First-principles data

Ta2Zn3Al14Si (C2/m, monoclinic)
functional: r2SCAN
middle principal plasma frequency normalised by the highest: 0.93
solar absorptivity of a planar surface: 25 %
visible light transmittance of a film 10 nm thick: 8 %
quasi-static Q_LSPR (−ε_1/ε_2) at 633 nm: 0.46
633 nm reflectivity: 74 %
reflectance difference between polarizations at 633 nm: 4 points

Pb2Bi7Se (R3m)
functional: r²SCAN+rVV10
middle principal plasma frequency normalised by the highest: 1
solar absorptivity of a planar surface: 29 %
visible light transmittance of a film 10 nm thick: 14 %
quasi-static Q_LSPR (−ε_1/ε_2) at 633 nm: 0.53
633 nm reflectivity: 74 %
reflectance difference between polarizations at 633 nm: 1 points

Ti5N6 (C2/m, monoclinic)
functional: r2SCAN
middle principal plasma frequency normalised by the highest: 0.89
solar absorptivity of a planar surface: 56 %
visible light transmittance of a film 10 nm thick: 50 %
quasi-static Q_LSPR (−ε_1/ε_2) at 633 nm: 0.00
633 nm reflectivity: 28 %
reflectance difference between polarizations at 633 nm: 3 points

LiNiGa2 (P4/mmm)
functional: r²SCAN+rVV10
middle principal plasma frequency normalised by the highest: 1
solar absorptivity of a planar surface: 42 %
visible light transmittance of a film 10 nm thick: 22 %
quasi-static Q_LSPR (−ε_1/ε_2) at 633 nm: 0.00
633 nm reflectivity: 56 %
reflectance difference between polarizations at 633 nm: 11 points

DyNi4Cd (F-43m, cubic)
functional: r2SCAN
middle principal plasma frequency normalised by the highest: 1
solar absorptivity of a planar surface: 38 %
visible light transmittance of a film 10 nm thick: 29 %
quasi-static Q_LSPR (−ε_1/ε_2) at 633 nm: 0.61
633 nm reflectivity: 67 %
reflectance difference between polarizations at 633 nm: 0 points

Ca4TlPb3 (P4/mmm, tetragonal)
functional: r2SCAN
middle principal plasma frequency normalised by the highest: 0.92
solar absorptivity of a planar surface: 25 %
visible light transmittance of a film 10 nm thick: 56 %
quasi-static Q_LSPR (−ε_1/ε_2) at 800 nm: 2.82
800 nm reflectivity: 87 %
reflectance difference between polarizations at 800 nm: 4 points

Sr4LaIr (I4/m)
functional: r2SCAN
middle principal plasma frequency normalised by the highest: 1
solar absorptivity of a planar surface: 42 %
visible light transmittance of a film 10 nm thick: 46 %
quasi-static Q_LSPR (−ε_1/ε_2) at 633 nm: 0.35
633 nm reflectivity: 58 %
reflectance difference between polarizations at 633 nm: 15 points

SmRhIn (P-62m, hexagonal)
functional: r2SCAN
middle principal plasma frequency normalised by the highest: 0.67
solar absorptivity of a planar surface: 41 %
visible light transmittance of a film 10 nm thick: 24 %
quasi-static Q_LSPR (−ε_1/ε_2) at 633 nm: 0.00
633 nm reflectivity: 47 %
reflectance difference between polarizations at 633 nm: 7 points

Co3Ti15N11 (P4/mmm, tetragonal)
functional: r2SCAN
middle principal plasma frequency normalised by the highest: 1
solar absorptivity of a planar surface: 37 %
visible light transmittance of a film 200 nm thick: 0.00 %
quasi-static Q_LSPR (−ε_1/ε_2) at 555 nm: 0.09
555 nm reflectivity: 42 %
reflectance difference between polarizations at 555 nm: 9 points

YIrO5 (C2/c, monoclinic)
functional: r2SCAN
middle principal plasma frequency normalised by the highest: 0.88
solar absorptivity of a planar surface: 70 %
visible light transmittance of a film 10 nm thick: 44 %
quasi-static Q_LSPR (−ε_1/ε_2) at 633 nm: 0.00
633 nm reflectivity: 36 %
reflectance difference between polarizations at 633 nm: 9 points

LuTiN2 (R-3m, rhombohedral)
functional: r2SCAN
middle principal plasma frequency normalised by the highest: 0.95
solar absorptivity of a planar surface: 50 %
visible light transmittance of a film 10 nm thick: 66 %
quasi-static Q_LSPR (−ε_1/ε_2) at 633 nm: 0.00
633 nm reflectivity: 22 %
reflectance difference between polarizations at 633 nm: 3 points

Mg2Ti8N11 (P-1, triclinic)
functional: r2SCAN
middle principal plasma frequency normalised by the highest: 0.91
solar absorptivity of a planar surface: 60 %
visible light transmittance of a film 10 nm thick: 48 %
quasi-static Q_LSPR (−ε_1/ε_2) at 633 nm: 0.00
633 nm reflectivity: 29 %
reflectance difference between polarizations at 633 nm: 3 points

ThOBr (P4/nmm, tetragonal)
functional: r²SCAN+rVV10
middle principal plasma frequency normalised by the highest: 1
solar absorptivity of a planar surface: 71 %
visible light transmittance of a film 10 nm thick: 73 %
quasi-static Q_LSPR (−ε_1/ε_2) at 633 nm: 0.00
633 nm reflectivity: 17 %
reflectance difference between polarizations at 633 nm: 8 points

PtTe8 (Fmmm, orthorhombic)
functional: r2SCAN
middle principal plasma frequency normalised by the highest: 0.91
solar absorptivity of a planar surface: 29 %
visible light transmittance of a film 10 nm thick: 20 %
quasi-static Q_LSPR (−ε_1/ε_2) at 633 nm: 0.65
633 nm reflectivity: 72 %
reflectance difference between polarizations at 633 nm: 21 points

Sc4SiN3 (P63/mmc, hexagonal)
functional: r2SCAN
middle principal plasma frequency normalised by the highest: 1
solar absorptivity of a planar surface: 52 %
visible light transmittance of a film 10 nm thick: 50 %
quasi-static Q_LSPR (−ε_1/ε_2) at 633 nm: 0.15
633 nm reflectivity: 44 %
reflectance difference between polarizations at 633 nm: 31 points

Ta2S (P4/nmm, tetragonal)
functional: r2SCAN
middle principal plasma frequency normalised by the highest: 1
solar absorptivity of a planar surface: 42 %
visible light transmittance of a film 10 nm thick: 28 %
quasi-static Q_LSPR (−ε_1/ε_2) at 633 nm: 0.18
633 nm reflectivity: 57 %
reflectance difference between polarizations at 633 nm: 13 points

hexagonal C40 titanium disilicide
functional: r2SCAN
middle principal plasma frequency normalised by the highest: 1
solar absorptivity of a planar surface: 46 %
visible light transmittance of a film 10 nm thick: 29 %
quasi-static Q_LSPR (−ε_1/ε_2) at 300 nm: 0.00
300 nm reflectivity: 49 %
reflectance difference between polarizations at 300 nm: 9 points

ZnIn22SnO32 (R3m, rhombohedral)
functional: r²SCAN+rVV10
remark: only rough, in a semimetal
middle principal plasma frequency normalised by the highest: 1

tantalum diarsenide (C2/m, monoclinic)
functional: r²SCAN+rVV10
remark: only rough, in a semimetal
middle principal plasma frequency normalised by the highest: 0.95

ZnNi4O6 (Cmcm, orthorhombic)
functional: r2SCAN
remark: only rough, in a semimetal
middle principal plasma frequency normalised by the highest: 0.63

Sr3Si4As (R-3m, rhombohedral)
functional: r²SCAN+rVV10
middle principal plasma frequency normalised by the highest: 1
solar absorptivity of a planar surface: 63 %
visible light transmittance of a film 10 nm thick: 39 %
quasi-static Q_LSPR (−ε_1/ε_2) at 633 nm: 0.00
633 nm reflectivity: 35 %
reflectance difference between polarizations at 633 nm: 2 points

Pd2PtCdIn2 (Pmc21, orthorhombic)
functional: r2SCAN
middle principal plasma frequency normalised by the highest: 0.97
solar absorptivity of a planar surface: 28 %
visible light transmittance of a film 10 nm thick: 54 %
quasi-static Q_LSPR (−ε_1/ε_2) at 800 nm: 4.97
800 nm reflectivity: 92 %
reflectance difference between polarizations at 800 nm: 1 points

protactinium monocarbide (Fm-3m, cubic)
functional: r²SCAN+rVV10
middle principal plasma frequency normalised by the highest: 1
solar absorptivity of a planar surface: 50 %
visible light transmittance of a film 10 nm thick: 41 %
quasi-static Q_LSPR (−ε_1/ε_2) at 633 nm: 0.00
633 nm reflectivity: 37 %
reflectance difference between polarizations at 633 nm: 0 points

CaYP2 (R-3m, rhombohedral)
functional: r2SCAN
middle principal plasma frequency normalised by the highest: 1
solar absorptivity of a planar surface: 58 %
visible light transmittance of a film 200 nm thick: 0.00 %
quasi-static Q_LSPR (−ε_1/ε_2) at 555 nm: 0.00
555 nm reflectivity: 27 %
reflectance difference between polarizations at 555 nm: 4 points

LaSb9As (P4/nmm)
functional: r²SCAN+rVV10
middle principal plasma frequency normalised by the highest: 1
solar absorptivity of a planar surface: 12 %
visible light transmittance of a film 10 nm thick: 21 %
quasi-static Q_LSPR (−ε_1/ε_2) at 532 nm: 3.44
532 nm reflectivity: 90 %
reflectance difference between polarizations at 532 nm: 1 points

Mg6HgZn3 (P63mc)
functional: r2SCAN
middle principal plasma frequency normalised by the highest: 1
solar absorptivity of a planar surface: 20 %
visible light transmittance of a film 10 nm thick: 17 %
quasi-static Q_LSPR (−ε_1/ε_2) at 300 nm: 2.62
300 nm reflectivity: 80 %
reflectance difference between polarizations at 300 nm: 1 points

Ge2Se3 (P-3m1, trigonal)
functional: r2SCAN
middle principal plasma frequency normalised by the highest: 1
solar absorptivity of a planar surface: 53 %
quasi-static Q_LSPR (−ε_1/ε_2) at 1550 nm: 1.27
1550 nm reflectivity: 80 %
reflectance difference between polarizations at 1550 nm: 15 points

TiVRe2 (Fm-3m, cubic)
functional: r2SCAN
middle principal plasma frequency normalised by the highest: 1
solar absorptivity of a planar surface: 38 %
visible light transmittance of a film 10 nm thick: 18 %
quasi-static Q_LSPR (−ε_1/ε_2) at 633 nm: 0.00
633 nm reflectivity: 54 %
reflectance difference between polarizations at 633 nm: 0 points

Sm11Rh4Hg9 (Cmmm, orthorhombic)
functional: r2SCAN
middle principal plasma frequency normalised by the highest: 0.61
solar absorptivity of a planar surface: 41 %
visible light transmittance of a film 10 nm thick: 27 %
quasi-static Q_LSPR (−ε_1/ε_2) at 633 nm: 0.08
633 nm reflectivity: 53 %
reflectance difference between polarizations at 633 nm: 5 points

YSiI (P-3m1)
functional: r2SCAN
middle principal plasma frequency normalised by the highest: 1
solar absorptivity of a planar surface: 51 %
visible light transmittance of a film 200 nm thick: 2 %
quasi-static Q_LSPR (−ε_1/ε_2) at 555 nm: 0.00
555 nm reflectivity: 34 %
reflectance difference between polarizations at 555 nm: 2 points

YMg3Hf12C4N12 (Fmm2, orthorhombic)
functional: r2SCAN
middle principal plasma frequency normalised by the highest: 0.99
solar absorptivity of a planar surface: 52 %
visible light transmittance of a film 200 nm thick: 5 %
quasi-static Q_LSPR (−ε_1/ε_2) at 555 nm: 0.00
555 nm reflectivity: 11 %
reflectance difference between polarizations at 555 nm: 3 points

BaZr2N3 (P-3m1, trigonal)
functional: r2SCAN
middle principal plasma frequency normalised by the highest: 1
solar absorptivity of a planar surface: 58 %
visible light transmittance of a film 10 nm thick: 83 %
quasi-static Q_LSPR (−ε_1/ε_2) at 633 nm: 0.00
633 nm reflectivity: 9 %
reflectance difference between polarizations at 633 nm: 9 points